Calculated properties

the gas-phase insertion YCl3 + SiF2 → Y(SiClF2)Cl2 was studied in transition-state theory with Eckart tunneling on PW6B95-D3(BJ)//ωB97X-D3(BJ) (remark: the same calculation in ωB97M-V missed its lab check on rates; overstated, as the saddle lies below the reactants; may be far slower at low pressure), where its common logarithm of the high-pressure limiting rate coefficient in cm³ molecule⁻¹ s⁻¹ at 100 °C equals -11.2, its common logarithm of the high-pressure limiting rate coefficient in cm³ molecule⁻¹ s⁻¹ at 200 °C equals -11.9, its common logarithm of the high-pressure limiting rate coefficient in cm³ molecule⁻¹ s⁻¹ at 300 °C equals -12.3 and its common logarithm of the high-pressure limiting rate coefficient in cm³ molecule⁻¹ s⁻¹ at 400 °C equals -12.5.
the gas-phase abstraction pathway from Zn(C2H5)2 + NH2 to Zn(CH3CH)(C2H5) + NH3 was studied in transition-state theory with Eckart tunneling on PBE0-D3(BJ)//ωB97X-D3(BJ), where its common logarithm of the high-pressure limiting rate coefficient in cm³ molecule⁻¹ s⁻¹ at 100 °C equals -13.3, its common logarithm of the high-pressure limiting rate coefficient in cm³ molecule⁻¹ s⁻¹ at 200 °C equals -13.2, its common logarithm of the high-pressure limiting rate coefficient in cm³ molecule⁻¹ s⁻¹ at 300 °C equals -13.1 and its common logarithm of the high-pressure limiting rate coefficient in cm³ molecule⁻¹ s⁻¹ at 400 °C equals -12.9.
the gas-phase abstraction pathway from Nb(CH3O)5 + NH2 to Nb(CH3O)4(HCHO) + NH3 was studied in transition-state theory with Eckart tunneling on PW6B95-D3(BJ)//ωB97X-D3(BJ) (remark: not checked against measurements; overstated, as the saddle lies below the reactants), where its common logarithm of the high-pressure limiting rate coefficient in cm³ molecule⁻¹ s⁻¹ at 100 °C equals -11.2, its common logarithm of the high-pressure limiting rate coefficient in cm³ molecule⁻¹ s⁻¹ at 200 °C equals -11.8, its common logarithm of the high-pressure limiting rate coefficient in cm³ molecule⁻¹ s⁻¹ at 300 °C equals -12.1 and its common logarithm of the high-pressure limiting rate coefficient in cm³ molecule⁻¹ s⁻¹ at 400 °C equals -12.3.
Within transition-state theory with Eckart tunneling on r2SCAN-D4//ωB97X-D3(BJ), GaF3 + CH3SH → Ga(CH3S)F2 + HF (gas-phase protonolysis) (remark: the same calculation in ωB97M-V missed its lab check on rates; overstated, as the saddle lies below the reactants) is found to have a common logarithm of the high-pressure limiting rate coefficient in cm³ molecule⁻¹ s⁻¹ at 100 °C of -9.4, a common logarithm of the high-pressure limiting rate coefficient in cm³ molecule⁻¹ s⁻¹ at 200 °C of -9.4, a common logarithm of the high-pressure limiting rate coefficient in cm³ molecule⁻¹ s⁻¹ at 300 °C of -9.4 and a common logarithm of the high-pressure limiting rate coefficient in cm³ molecule⁻¹ s⁻¹ at 400 °C of -9.6.
Within transition-state theory with Eckart tunneling on ωB97M-V//ωB97X-D3(BJ), the gas-phase protolysis MoO2Cl2 + CH3SH → MoO2(CH3S)Cl + HCl (remark: this method missed its lab check on rates) is found to have a common logarithm of the high-pressure limiting rate coefficient in cm³ molecule⁻¹ s⁻¹ at 100 °C of -23.0, a common logarithm of the high-pressure limiting rate coefficient in cm³ molecule⁻¹ s⁻¹ at 200 °C of -21.2, a common logarithm of the high-pressure limiting rate coefficient in cm³ molecule⁻¹ s⁻¹ at 300 °C of -20.0 and a common logarithm of the high-pressure limiting rate coefficient in cm³ molecule⁻¹ s⁻¹ at 400 °C of -19.1.
Within transition-state theory with Eckart tunneling on PW6B95-D3(BJ)//ωB97X-D3(BJ), the gas-phase ligand exchange Cu(P(CH3)3)(acac) + Al(CH3)3 → Cu(P(CH3)3)(CH3) + Al(acac)(CH3)2 (acac: acetylacetonate) (remark: not checked against measurements; a far lower saddle may exist; overstated, as the saddle lies below the reactants) is found to have a common logarithm of the high-pressure limiting rate coefficient in cm³ molecule⁻¹ s⁻¹ at 100 °C of -11.4, a common logarithm of the high-pressure limiting rate coefficient in cm³ molecule⁻¹ s⁻¹ at 200 °C of -12.5, a common logarithm of the high-pressure limiting rate coefficient in cm³ molecule⁻¹ s⁻¹ at 300 °C of -13.2 and a common logarithm of the high-pressure limiting rate coefficient in cm³ molecule⁻¹ s⁻¹ at 400 °C of -13.6.
Within transition-state theory with Eckart tunneling on PW6B95-D3(BJ)//ωB97X-D3(BJ), RhF6 + H2O2 → Rh(OOH)F5 + HF (gas-phase protonolysis) (remark: the same calculation in ωB97M-V missed its lab check on rates; in ωB97M-V at 300 °C it's limited by collisions, so only an upper bound; part of the path wasn't followed, so the barrier may be higher; needs a change of spin, so may be far slower; overstated, as the saddle lies below the reactants) is found to have a log10 k at 100 °C (quartet path, high-pressure limit, k in cm³ molecule⁻¹ s⁻¹) of -9.4, a log10 k at 200 °C (quartet path, high-pressure limit, k in cm³ molecule⁻¹ s⁻¹) of -9.3, a log10 k at 300 °C (quartet path, high-pressure limit, k in cm³ molecule⁻¹ s⁻¹) of -9.3 and a log10 k at 400 °C (quartet path, high-pressure limit, k in cm³ molecule⁻¹ s⁻¹) of -9.3.
SiH2FI + HF → SiH2F2 + HI (gas-phase protonolysis) was studied in transition-state theory with Eckart tunneling on PW6B95-D3(BJ)//ωB97X-D3(BJ) (remark: the same calculation in ωB97M-V missed its lab check on rates), where its common logarithm of the high-pressure limiting rate coefficient in cm³ molecule⁻¹ s⁻¹ at 100 °C equals -24.8, its common logarithm of the high-pressure limiting rate coefficient in cm³ molecule⁻¹ s⁻¹ at 200 °C equals -22.3, its common logarithm of the high-pressure limiting rate coefficient in cm³ molecule⁻¹ s⁻¹ at 300 °C equals -20.6 and its common logarithm of the high-pressure limiting rate coefficient in cm³ molecule⁻¹ s⁻¹ at 400 °C equals -19.4.
Within transition-state theory with Eckart tunneling on PBE0-D3(BJ)//ωB97X-D3(BJ), Ti(CH3O)2Br2 + CH3OH → Ti(CH3O)3Br + HBr (gas-phase protonolysis) (remark: the same calculation in ωB97M-V missed its lab check on rates) is found to have a common logarithm of the high-pressure limiting rate coefficient in cm³ molecule⁻¹ s⁻¹ at 100 °C of -15.0, a common logarithm of the high-pressure limiting rate coefficient in cm³ molecule⁻¹ s⁻¹ at 200 °C of -15.0, a common logarithm of the high-pressure limiting rate coefficient in cm³ molecule⁻¹ s⁻¹ at 300 °C of -15.0 and a common logarithm of the high-pressure limiting rate coefficient in cm³ molecule⁻¹ s⁻¹ at 400 °C of -14.9.
the gas-phase oxidative addition PtCl2(CO) + HF → PtHCl2F(CO) was studied in transition-state theory with Eckart tunneling on ωB97M-V//ωB97X-D3(BJ) (remark: this method missed its lab check on rates; may be far slower at low pressure), where its common logarithm of the high-pressure limiting rate coefficient in cm³ molecule⁻¹ s⁻¹ at 100 °C equals -29.1, its common logarithm of the high-pressure limiting rate coefficient in cm³ molecule⁻¹ s⁻¹ at 200 °C equals -25.7, its common logarithm of the high-pressure limiting rate coefficient in cm³ molecule⁻¹ s⁻¹ at 300 °C equals -23.4 and its common logarithm of the high-pressure limiting rate coefficient in cm³ molecule⁻¹ s⁻¹ at 400 °C equals -21.8.
Within transition-state theory with Eckart tunneling on PBE0-D3(BJ)//ωB97X-D3(BJ), the gas-phase addition Mo((CH3)3CN)2Cl2 + H2O → Mo((CH3)3CNH)((CH3)3CN)(OH)Cl2 (remark: not checked against measurements; may be far slower at low pressure) is found to have a common logarithm of the high-pressure limiting rate coefficient in cm³ molecule⁻¹ s⁻¹ at 100 °C of -20.2, a common logarithm of the high-pressure limiting rate coefficient in cm³ molecule⁻¹ s⁻¹ at 200 °C of -19.0, a common logarithm of the high-pressure limiting rate coefficient in cm³ molecule⁻¹ s⁻¹ at 300 °C of -18.2 and a common logarithm of the high-pressure limiting rate coefficient in cm³ molecule⁻¹ s⁻¹ at 400 °C of -17.5.
the homogeneous gas-phase silylation step SiH2I2 + SiHCl3 → SiHI2SiCl3 + H2 was studied in transition-state theory with Eckart tunneling on PW6B95-D3(BJ)//ωB97X-D3(BJ) (remark: not checked against measurements), where its common logarithm of the high-pressure limiting rate coefficient in cm³ molecule⁻¹ s⁻¹ at 100 °C equals -50.2, its common logarithm of the high-pressure limiting rate coefficient in cm³ molecule⁻¹ s⁻¹ at 200 °C equals -42.8, its common logarithm of the high-pressure limiting rate coefficient in cm³ molecule⁻¹ s⁻¹ at 300 °C equals -37.9 and its common logarithm of the high-pressure limiting rate coefficient in cm³ molecule⁻¹ s⁻¹ at 400 °C equals -34.4.
Within transition-state theory with Eckart tunneling on PBE0-D3(BJ)//ωB97X-D3(BJ) (ωB97X-V for some structures), the vapor-phase conversion of RuOF4 and Zn(C2H5)2 into RuO(C2H5)F3 and Zn(C2H5)F by exchange of ligands (remark: not checked against measurements; a lower saddle may exist; overstated, as the saddle lies below the reactants) is found to have a common logarithm of the high-pressure limiting rate coefficient in cm³ molecule⁻¹ s⁻¹ at 100 °C of -13.6, a common logarithm of the high-pressure limiting rate coefficient in cm³ molecule⁻¹ s⁻¹ at 200 °C of -13.9, a common logarithm of the high-pressure limiting rate coefficient in cm³ molecule⁻¹ s⁻¹ at 300 °C of -14.1 and a common logarithm of the high-pressure limiting rate coefficient in cm³ molecule⁻¹ s⁻¹ at 400 °C of -14.2.
Ta(CH3)Cl4 + HCl → TaCl5 + CH4 (gas-phase protonolysis) was studied in transition-state theory with Eckart tunneling on CCSD(T)//ωB97X-D3(BJ) (remark: the same calculation in ωB97M-V missed its lab check on rates; its basis overbinds saddles with such heavy atoms, so the barrier is probably too low), where its common logarithm of the high-pressure limiting rate coefficient in cm³ molecule⁻¹ s⁻¹ at 100 °C equals -18.4, its common logarithm of the high-pressure limiting rate coefficient in cm³ molecule⁻¹ s⁻¹ at 200 °C equals -17.4, its common logarithm of the high-pressure limiting rate coefficient in cm³ molecule⁻¹ s⁻¹ at 300 °C equals -16.6 and its common logarithm of the high-pressure limiting rate coefficient in cm³ molecule⁻¹ s⁻¹ at 400 °C equals -16.1.
the gas-phase abstraction Ru(cod)(CO)3 + CH3 → Ru(cyclo[CH2CH2CHCHCH2CHCHCH])(CO)3 + CH4 (cod: 1,5-cyclooctadiene) was studied in transition-state theory with Eckart tunneling on r2SCAN-D4//ωB97X-D3(BJ) (remark: not checked against measurements), where its common logarithm of the high-pressure limiting rate coefficient in cm³ molecule⁻¹ s⁻¹ at 100 °C equals -14.7, its common logarithm of the high-pressure limiting rate coefficient in cm³ molecule⁻¹ s⁻¹ at 200 °C equals -14.5, its common logarithm of the high-pressure limiting rate coefficient in cm³ molecule⁻¹ s⁻¹ at 300 °C equals -14.2 and its common logarithm of the high-pressure limiting rate coefficient in cm³ molecule⁻¹ s⁻¹ at 400 °C equals -14.1.
the gas-phase proton-transfer ligand exchange between MoOF4 and (CH3)2NNH2 forming MoO(CH3N(CH3)NH)F3 + HF was studied in transition-state theory with Eckart tunneling on ωB97M-V//ωB97X-D3(BJ) (remark: this method missed its lab check on rates; overstated, as the saddle lies below the reactants), where its common logarithm of the high-pressure limiting rate coefficient in cm³ molecule⁻¹ s⁻¹ at 100 °C equals -12.7, its common logarithm of the high-pressure limiting rate coefficient in cm³ molecule⁻¹ s⁻¹ at 200 °C equals -13.3, its common logarithm of the high-pressure limiting rate coefficient in cm³ molecule⁻¹ s⁻¹ at 300 °C equals -13.6 and its common logarithm of the high-pressure limiting rate coefficient in cm³ molecule⁻¹ s⁻¹ at 400 °C equals -13.8.
Within transition-state theory with Eckart tunneling on CCSD(T)//ωB97X-D3(BJ), MoOCl4 + CH3SH → MoO(CH3S)Cl3 + HCl (gas-phase protonolysis) (remark: the same calculation in ωB97M-V missed its lab check on rates; its basis overbinds saddles with such heavy atoms, so the barrier is probably too low) is found to have a common logarithm of the high-pressure limiting rate coefficient in cm³ molecule⁻¹ s⁻¹ at 100 °C of -16.3, a common logarithm of the high-pressure limiting rate coefficient in cm³ molecule⁻¹ s⁻¹ at 200 °C of -15.9, a common logarithm of the high-pressure limiting rate coefficient in cm³ molecule⁻¹ s⁻¹ at 300 °C of -15.6 and a common logarithm of the high-pressure limiting rate coefficient in cm³ molecule⁻¹ s⁻¹ at 400 °C of -15.4.
Within transition-state theory with Eckart tunneling on ωB97M-V//ωB97X-D3(BJ), the gas-phase ligand exchange SiH2(CH3)(N(CH3)2) + BH3 → SiH3N(CH3)2 + BH2CH3 (remark: not checked against measurements) is found to have a common logarithm of the high-pressure limiting rate coefficient in cm³ molecule⁻¹ s⁻¹ at 100 °C of -18.5, a common logarithm of the high-pressure limiting rate coefficient in cm³ molecule⁻¹ s⁻¹ at 200 °C of -17.6, a common logarithm of the high-pressure limiting rate coefficient in cm³ molecule⁻¹ s⁻¹ at 300 °C of -17.0 and a common logarithm of the high-pressure limiting rate coefficient in cm³ molecule⁻¹ s⁻¹ at 400 °C of -16.6.
WH2(CH3)4 + H2 → WH3(CH3)3 + CH4 (gas-phase protonolysis) was studied in transition-state theory with Eckart tunneling on ωB97M-V//ωB97X-D3(BJ) (remark: this method missed its lab check on rates), where its common logarithm of the high-pressure limiting rate coefficient in cm³ molecule⁻¹ s⁻¹ at 100 °C equals -20.1, its common logarithm of the high-pressure limiting rate coefficient in cm³ molecule⁻¹ s⁻¹ at 200 °C equals -18.5, its common logarithm of the high-pressure limiting rate coefficient in cm³ molecule⁻¹ s⁻¹ at 300 °C equals -17.5 and its common logarithm of the high-pressure limiting rate coefficient in cm³ molecule⁻¹ s⁻¹ at 400 °C equals -16.7.
Within transition-state theory with Eckart tunneling on ωB97M-V//ωB97X-D3(BJ), Si(OCH3)4 + PH3 → CH3OSi(OCH3)(PH2)OCH3 + CH3OH (gas-phase protonolysis) (remark: this method missed its lab check on rates) is found to have a common logarithm of the high-pressure limiting rate coefficient in cm³ molecule⁻¹ s⁻¹ at 100 °C of -43.7, a common logarithm of the high-pressure limiting rate coefficient in cm³ molecule⁻¹ s⁻¹ at 200 °C of -37.3, a common logarithm of the high-pressure limiting rate coefficient in cm³ molecule⁻¹ s⁻¹ at 300 °C of -33.1 and a common logarithm of the high-pressure limiting rate coefficient in cm³ molecule⁻¹ s⁻¹ at 400 °C of -30.0.
the gas-phase oxidative addition of SiH2Cl2 to the acetylacetonate complex Rh(C2H4)2(acac), yielding the chlorine-bearing product Rh(SiH2Cl)(C2H4)2(acac)Cl (acac: acetylacetonate) was studied in transition-state theory with Eckart tunneling on ωB97M-V//ωB97X-D3(BJ) (remark: this method missed its lab check on rates; part of the path wasn't followed, so the barrier may be higher; may be far slower at low pressure), where its common logarithm of the high-pressure limiting rate coefficient in cm³ molecule⁻¹ s⁻¹ at 100 °C equals -25.5, its common logarithm of the high-pressure limiting rate coefficient in cm³ molecule⁻¹ s⁻¹ at 200 °C equals -23.4, its common logarithm of the high-pressure limiting rate coefficient in cm³ molecule⁻¹ s⁻¹ at 300 °C equals -21.9 and its common logarithm of the high-pressure limiting rate coefficient in cm³ molecule⁻¹ s⁻¹ at 400 °C equals -20.9.
SiCl2(NH2)2 + NH3 → SiCl(NH2)3 + HCl (gas-phase protonolysis) was studied in transition-state theory with Eckart tunneling on PBE0-D3(BJ)//ωB97X-D3(BJ) (remark: the same calculation in ωB97M-V missed its lab check on rates), where its common logarithm of the high-pressure limiting rate coefficient in cm³ molecule⁻¹ s⁻¹ at 100 °C equals -14.7, its common logarithm of the high-pressure limiting rate coefficient in cm³ molecule⁻¹ s⁻¹ at 200 °C equals -14.0, its common logarithm of the high-pressure limiting rate coefficient in cm³ molecule⁻¹ s⁻¹ at 300 °C equals -13.9 and its common logarithm of the high-pressure limiting rate coefficient in cm³ molecule⁻¹ s⁻¹ at 400 °C equals -13.8.
Within transition-state theory with Eckart tunneling on ωB97M-V//ωB97X-D3(BJ), the formation of CuH(OH)I from CuI and H2O by gas-phase oxidative addition (remark: this method missed its lab check on rates; part of the path wasn't followed, so the barrier may be higher; needs a change of spin, so may be far slower; may be far slower at low pressure; a path in another spin may be far faster) is found to have a log10 k (k in cm³ molecule⁻¹ s⁻¹, 100 °C, triplet path, high-pressure limit) of -53.9, a log10 k (k in cm³ molecule⁻¹ s⁻¹, 200 °C, triplet path, high-pressure limit) of -45.0, a log10 k (k in cm³ molecule⁻¹ s⁻¹, 300 °C, triplet path, high-pressure limit) of -39.1 and a log10 k (k in cm³ molecule⁻¹ s⁻¹, 400 °C, triplet path, high-pressure limit) of -34.9.
Within transition-state theory with Eckart tunneling on PW6B95-D3(BJ)//ωB97X-D3(BJ), the gas-phase oxidative addition Ru(tmm)(CO)2 + H2S → RuH(tmm)(SH)(CO)2 (tmm: trimethylenemethane) (remark: the same calculation in ωB97M-V missed its lab check on rates; needs a change of spin, so may be far slower; may be far slower at low pressure; a path in another spin may be far faster) is found to have a log10 k (k in cm³ molecule⁻¹ s⁻¹, 100 °C, triplet path, high-pressure limit) of -30.8, a log10 k (k in cm³ molecule⁻¹ s⁻¹, 200 °C, triplet path, high-pressure limit) of -26.9, a log10 k (k in cm³ molecule⁻¹ s⁻¹, 300 °C, triplet path, high-pressure limit) of -24.3 and a log10 k (k in cm³ molecule⁻¹ s⁻¹, 400 °C, triplet path, high-pressure limit) of -22.5.
the gas-phase abstraction pathway from B(CH3)3 + O to B(CH2)(CH3)2 + OH was studied in transition-state theory with Eckart tunneling on ωB97M-V//ωB97X-D3(BJ), where its common logarithm of the high-pressure limiting rate coefficient in cm³ molecule⁻¹ s⁻¹ at 100 °C equals -13.4, its common logarithm of the high-pressure limiting rate coefficient in cm³ molecule⁻¹ s⁻¹ at 200 °C equals -13.0, its common logarithm of the high-pressure limiting rate coefficient in cm³ molecule⁻¹ s⁻¹ at 300 °C equals -12.7 and its common logarithm of the high-pressure limiting rate coefficient in cm³ molecule⁻¹ s⁻¹ at 400 °C equals -12.5.
Within transition-state theory with Eckart tunneling on PBE0-D3(BJ)//ωB97X-D3(BJ), the gas-phase oxidative addition Ru(Me-amd)2(CO) + CH3CH2I → Ru(Me-amd)2(C2H5)I(CO) (Me-amd: N,N'-dimethylacetamidinate) (remark: the same calculation in ωB97M-V missed its lab check on rates; may be far slower at low pressure; backside and radical paths weren't searched) is found to have a common logarithm of the high-pressure limiting rate coefficient in cm³ molecule⁻¹ s⁻¹ at 100 °C of -24.5, a common logarithm of the high-pressure limiting rate coefficient in cm³ molecule⁻¹ s⁻¹ at 200 °C of -22.7, a common logarithm of the high-pressure limiting rate coefficient in cm³ molecule⁻¹ s⁻¹ at 300 °C of -21.5 and a common logarithm of the high-pressure limiting rate coefficient in cm³ molecule⁻¹ s⁻¹ at 400 °C of -20.6.
Within transition-state theory with Eckart tunneling on ωB97M-V//ωB97X-D3(BJ), the gas-phase abstraction pathway from B(CH3)3 + Br to B(CH2)(CH3)2 + HBr is found to have a common logarithm of the high-pressure limiting rate coefficient in cm³ molecule⁻¹ s⁻¹ at 100 °C of -17.1, a common logarithm of the high-pressure limiting rate coefficient in cm³ molecule⁻¹ s⁻¹ at 200 °C of -15.9, a common logarithm of the high-pressure limiting rate coefficient in cm³ molecule⁻¹ s⁻¹ at 300 °C of -15.0 and a common logarithm of the high-pressure limiting rate coefficient in cm³ molecule⁻¹ s⁻¹ at 400 °C of -14.4.
Within transition-state theory with Eckart tunneling on ωB97M-V//ωB97X-D3(BJ), the protolysis of Rh(MeCp)(C6H8) with CH3OH in the gas phase, yielding Rh(CH3O)(C6H8) + MeCpH (MeCpH: 1-methylcyclopentadiene, chd: 1,3-cyclohexadiene) (remark: this method missed its lab check on rates) is found to have a common logarithm of the high-pressure limiting rate coefficient in cm³ molecule⁻¹ s⁻¹ at 100 °C of -33.5, a common logarithm of the high-pressure limiting rate coefficient in cm³ molecule⁻¹ s⁻¹ at 200 °C of -29.1, a common logarithm of the high-pressure limiting rate coefficient in cm³ molecule⁻¹ s⁻¹ at 300 °C of -26.4 and a common logarithm of the high-pressure limiting rate coefficient in cm³ molecule⁻¹ s⁻¹ at 400 °C of -24.5.
Within transition-state theory with Eckart tunneling on r2SCAN-D4//ωB97X-D3(BJ), the gas-phase ligand exchange Cu(hfac)(cod) + AlH3 → CuH(cod) + AlH2(hfac) (cod: 1,5-cyclooctadiene, hfac: hexafluoroacetylacetonate) (remark: not checked against measurements; in ωB97M-V at 300 °C it's limited by collisions, so only an upper bound; overstated, as the saddle lies below the reactants) is found to have a common logarithm of the high-pressure limiting rate coefficient in cm³ molecule⁻¹ s⁻¹ at 100 °C of -9.4, a common logarithm of the high-pressure limiting rate coefficient in cm³ molecule⁻¹ s⁻¹ at 200 °C of -9.3, a common logarithm of the high-pressure limiting rate coefficient in cm³ molecule⁻¹ s⁻¹ at 300 °C of -9.3 and a common logarithm of the high-pressure limiting rate coefficient in cm³ molecule⁻¹ s⁻¹ at 400 °C of -9.3.
Within transition-state theory with Eckart tunneling on ωB97M-V//ωB97X-D3(BJ), SiBr3F + HF → SiBr2F2 + HBr (gas-phase protonolysis) (remark: this method missed its lab check on rates) is found to have a common logarithm of the high-pressure limiting rate coefficient in cm³ molecule⁻¹ s⁻¹ at 100 °C of -28.5, a common logarithm of the high-pressure limiting rate coefficient in cm³ molecule⁻¹ s⁻¹ at 200 °C of -25.2, a common logarithm of the high-pressure limiting rate coefficient in cm³ molecule⁻¹ s⁻¹ at 300 °C of -23.1 and a common logarithm of the high-pressure limiting rate coefficient in cm³ molecule⁻¹ s⁻¹ at 400 °C of -21.6.
the gas-phase reaction Al(CH3)3 + Si(OH)3(Si(OH)3) → Al(Si(OH)3)(CH3)2 + Si(OH)3(CH3) (second reactant: a molecular model of an oxygen vacancy, which is an Si-Si bond; surface modeled: silica) was studied in transition-state theory with Eckart tunneling on r2SCAN-D4//ωB97X-D3(BJ) (remark: not checked against measurements; the pair has a much lower bound form, so the molecule may stay on the site instead; another of the model's groups binds in the highest saddle, which may lie too low), where its common logarithm of the high-pressure limiting rate coefficient in cm³ molecule⁻¹ s⁻¹ at 100 °C equals -21.2, its common logarithm of the high-pressure limiting rate coefficient in cm³ molecule⁻¹ s⁻¹ at 200 °C equals -20.3, its common logarithm of the high-pressure limiting rate coefficient in cm³ molecule⁻¹ s⁻¹ at 300 °C equals -19.8 and its common logarithm of the high-pressure limiting rate coefficient in cm³ molecule⁻¹ s⁻¹ at 400 °C equals -19.3.
the vapor-phase conversion of Ti(CH3)Cl3 to Ti(N(CH3)2)Cl3 by ligand exchange with SiH3N(CH3)2 (byproduct SiH3CH3) was studied in transition-state theory with Eckart tunneling on ωB97M-V//ωB97X-D3(BJ) (remark: not checked against measurements), where its common logarithm of the high-pressure limiting rate coefficient in cm³ molecule⁻¹ s⁻¹ at 100 °C equals -27.3, its common logarithm of the high-pressure limiting rate coefficient in cm³ molecule⁻¹ s⁻¹ at 200 °C equals -25.2, its common logarithm of the high-pressure limiting rate coefficient in cm³ molecule⁻¹ s⁻¹ at 300 °C equals -23.8 and its common logarithm of the high-pressure limiting rate coefficient in cm³ molecule⁻¹ s⁻¹ at 400 °C equals -22.8.